DFT results

crystal & symmetry & theory & site moments (V) [μB] \\
\hline
Ba$_{2}$VS$_{3}$F$_{2}$ & No. 62 & r2SCAN meta-GGA & 0.96 \\